DFT results

* In-Ga-Zn oxide (amorphous, 3:1:2 metal atomic ratio), O atom (bonded to 3 In; 3.95 Å from the defect) at an O vacancy holding two H (charge 0; as two H on metals; the missing O was bonded to 4 In; nearest metals In at 1.9 Å, In at 2.2 Å, In at 2.4 Å, In at 2.4 Å and Ga at 3.4 Å): r2SCAN (remark: such values missed their lab check; a learned potential made the glass) ¹⁷O quadrupolar coupling constant C_Q 5.32 MHz, quadrupolar asymmetry parameter η_Q 0.51
* hydroxyl-terminated cubic bixbyite In₂O₃(111) carrying 3.4 bridging OH groups per nm², after 2.3 OH groups per nm² were each replaced by one Br, reaction OH(surface) + HBr(g) → Br(surface) + H2O(g), surface unit cell of 1.78 nm²: RPBE//r2SCAN+rVV10 (remark: not checked against measurements) average reaction energy from zero to this coverage -0.88 eV, mean reaction energy between 1.1 nm⁻² and this coverage -0.72 eV
* Ir(111)-(2×2) with 0.25 ML of O in fcc sites, surface O atom (bonded to Ir, and to C and Si of the adsorbate; 1.1 Å above the adsorbate-free surface's top heavy atom) beside reacted SiMe3(NMe2) (split into C4H12NSi (on Ir and O) and CH3 (on O)), surface coverage 0.98 nm⁻²: r2SCAN on r2SCAN+rVV10 geometries (remark: other products may be lower) ground-state partial charge on O from Bader analysis -1.34 e, Bader atomic charge q(O) in the core-hole final state, hole charge counted -0.81 e
* hydroxylated monoclinic ZrO₂ (1̄11) surface with a bridging OH density of 4.5 nm⁻², reaction O-H* + HfCl4 → O-HfCl3* + HCl at a full inhibitor layer of ethanol (bound by EtOH + OH* → C2H5O* + H2O; 4.5 per nm²), less one molecule per cell,, in-plane cell area 1.33 nm², pressure of the gas 10 Pa: transition-state theory on rev-vdW-DF2//r2SCAN+rVV10 (remark: not checked against measurements; from a constrained structure, not a true saddle; the true top may be higher; with estimated vibrations) common logarithm of the net per-site reaction rate in s⁻¹ at 150 °C, competition from other reactions ignored 4.1, common logarithm of the net per-site reaction rate in s⁻¹ at 250 °C, competition from other reactions ignored 4.1, common logarithm of the net per-site reaction rate in s⁻¹ at 350 °C, competition from other reactions ignored 4.1
* SiH₃N(CH₃)₂* on Si-terminated PtSi(011) (setting with b < a < c): optB88-vdW//rev-vdW-DF2 (remark: the same calculation in rev-vdW-DF2 missed its lab check) E_ad (negative = bound) -1.43 eV, formation energy referenced to gas-phase CH₄, NH₃, SiH₄ and H₂ 0.15 eV
* gaseous Ga2(dmae)2(Me)4 in the saturated vapor over solid Ga2(dmae)2(Me)4, molecular crystal, space group Pna21, hypothetical packing copied from the In analogue: r2SCAN+rVV10//rev-vdW-DF2 (remark: the same calculation in rev-vdW-DF2 missed its lab check on differences between like compounds; melting and decomposition are ignored) gas-phase mole fraction at the 1 Torr saturation temperature 0.86
* ZrN [Fm3̄m], under (001)[110] shear, all other stress components relaxed: r2SCAN shortest Zr–N bond length at peak stress among bonds present in the unstrained crystal 2.27 Å, max. Zr-N interatomic distance at max. stress (zero-strain neighbor list) 2.45 Å
* reaction RhCl(CO)2(g) + 4/3 Al(CH3)3(g) → RhAl(s) + 1/3 AlCl3(g) + 2 CO(g) + 4 CH3(g): r2SCAN+rVV10//rev-vdW-DF2 (remark: this method missed its lab check, putting depositions too far uphill) reaction energy (electronic) 3.62 eV, reaction Gibbs energy at 200 °C with all gaseous species at partial pressures of 1 bar 0.82 eV, reaction Gibbs energy at 300 °C with all gaseous species at partial pressures of 1 bar 0.33 eV, reaction Gibbs energy at 400 °C with all gaseous species at partial pressures of 1 bar -0.16 eV